Computed values

| Crystal | Symmetry | System | Method | Remark | Result |
|---|---|---|---|---|---|
| tetragonal Al₄Cr | I4/m | spin-restricted | r2SCAN meta-GGA | - | average DOS within approximately ±0.4 eV of the Fermi level 0.482 states/eV per atom; energy relative to the FM-initialized state 256.4 meV per Cr atom |
| trigonal Al₆PtCoNb₄ | P-3m1 | biaxial ε∥ = -0.8%, (0001) plane | r2SCAN meta-GGA | - | lattice parameter a 5.114 Å; cell parameter along the c axis 7.922 Å; D_calc 7.288 g/cm³; mean NN distance 2.570 Å; distance from aluminum to the closest atom in its first coordination shell 2.422 Å; maximum first-shell bond length around aluminum 2.990 Å |
| tetragonal ordered AlAs₀.₈₇₅Sb₀.₁₂₅ | I-42m | - | GFN1-xTB (tight binding) | - | mean atomic volume 22.1 Å³/atom |
| Y6Cu4AgAu | I4/mmm | - | HSEsol | - | average DOS within approximately ±0.4 eV of the Fermi level 0.511 states/eV per atom |
| hexagonal Ru₃YB₂ | P6/mmm | - | r2SCAN meta-GGA | - | enthalpy of formation -0.51 eV per atom |
| tetragonal CuFeAg₂P₂O₈ | P-4 | - | r2SCAN meta-GGA | - | elastic modulus C44 20.59 GPa; maximum local spin moment 3.630 Bohr magnetons; Poisson's ratio (Voigt–Reuss–Hill average) 0.353 |
| C15 ZrCo2 | Fd-3m | +1.5% biaxial strain in the (001) plane | r2SCAN meta-GGA | without LO-TO splitting | highest-frequency Γ mode without LO–TO splitting 293 cm⁻¹ |
| triclinic B₅P₂AsSb₂ | P1 | P1 ordered phase, 56% dissimilar pairs | DFT (PBEsol) | - | mean atomic volume 14.2 Å³/atom |
| cubic SnMg₂S₄ | Fd-3m | - | mTASK | - | electron band mass 0.20 m_0 |
| Cd6InSb | I4/mmm | on the lattice of Au6InSb | DFT (PBEsol) | doubtful | average DOS within approximately ±0.2 eV of the Fermi level 0.405 states/eV per atom |
| rhombohedral Si₇Ge₂Sn₅ | R3m | - | WC | doubtful: it includes the strain energy of another functional's geometry | enthalpy of formation 0.13 eV per atom |
| orthorhombic Ni₂PdPtCr₄ | Cmmm | P = 10 GPa | DFT (PBEsol) | - | mean atomic volume 11.5 Å³/atom |
| trigonal TiAs₂O₆F₂ | P-3m1 | at the lattice parameters of TiP₂O₆F₂ | AK13 | - | calculated band gap 3.13 eV |
| trigonal Al₆N₂P₃As | P3m1 | biaxial ε∥ = +1%, (0001) plane | DFT-LDA | - | strain energy 1.989 meV/atom; average in-plane stress (tensile positive) 1.908 GPa |
| V3Cr3Ge2 | R32 | - | revTPSS | - | calculated band gap 0.00 eV |
| monoclinic Zn₂KI₅ | C2 | - | HSE06 hybrid DFT | - | mean atomic volume 43.6 Å³/atom |
| trigonal Sn₆Pd₅Au | P-3m1 | - | PET-OMat-S (machine-learned potential) | - | mean atomic volume 21.2 Å³/atom |
| tetragonal Zn₂CuCaSe₄ | I-42m | - | AM05 | doubtful: it includes the strain energy of another functional's geometry | enthalpy of formation -0.69 eV per atom |
| rhombohedral CdK₂Cs₂AsP | R3m | - | HSE06 hybrid DFT | - | lattice parameter a 5.915 Å; cell parameter along the c axis 29.68 Å; D_calc 3.115 g/cm³; mean NN distance 3.088 Å |
| orthorhombic CuUCsSe₃ | Cmcm | biaxial ε∥ = +1.5%, (100) plane | r2SCAN meta-GGA | - | net magnetic moment μ 0.33 μB per atom |
| monoclinic C₄H₃BrN₂ | P2₁/c | P = 3 GPa | HSE06+D3(BJ) | - | frequency of the lowest Γ-point optical mode (negative values denote imaginary frequencies) 32.29 cm⁻¹ |
| trigonal AlSrGeH | P3m1 | - | DFT-LDA | - | frequency of the lowest Γ-point optical mode (negative values denote imaginary frequencies) 124.6 cm⁻¹ |
| trigonal Mo₂ZrSe₈ | P-3m1 | - | optB88-vdW | - | calculated band gap 0.23 eV |
| IrCuO3 | C2/m | - | TASK | doubtful: the average over energy may be far from the value at the Fermi level itself, and can even change the other way | average DOS within approximately ±0.2 eV of the Fermi level 0.681 states/eV per atom |
| monoclinic ordered BaNa₂SnSe₀.₅S₂.₅Te | Cm | - | HSE06 hybrid DFT | - | calculated band gap 2.88 eV |
| tetragonal Ru₂LaGeSi | I4mm | - | PET-MAD-S 1.6 (machine-learned potential) | - | elastic modulus C44 47.07 GPa; Poisson's ratio (Voigt–Reuss–Hill average) 0.296; aggregate compressional wave velocity VP 4.358 km/s; polycrystalline transverse sound velocity 2.347 km/s; Debye temperature ΘD from the average sound velocity 295.3 K |
| orthorhombic FeScC₂ | Amm2 | under biaxial strain of +1.6% in the (001) plane, other dimensions fixed | r2SCAN meta-GGA | - | net magnetic moment μ 0.42 μB per atom |
| NiPdSi2 | Pmc21 | - | DFT-LDA | doubtful: the average over energy may be far from the value at the Fermi level itself, and can even change the other way | average DOS within approximately ±0.2 eV of the Fermi level 0.250 states/eV per atom |
| β-O | R-3m | P = 0.5 GPa | rev-vdW-DF2 | - | maximum local spin moment 0.813 Bohr magnetons |
| trigonal Al₃Cu₂Pt | P-3m1 | - | LDA (VWN) | - | average DOS within approximately ±0.2 eV of the Fermi level 0.239 states/eV per atom |
| Cs3TeO4F | I4/mcm | - | HSE12s | - | calculated band gap 5.36 eV |
| tetragonal CoPd₂Sc | P4/mmm | - | DFT (PBEsol) | - | elastic modulus C12 133.0 GPa; elastic modulus C13 135.7 GPa; elastic modulus C33 234.5 GPa; elastic modulus C44 96.71 GPa; maximum local spin moment 1.518 Bohr magnetons; magnetocrystalline anisotropy energy (positive for an easy axis) 0.000 meV/atom |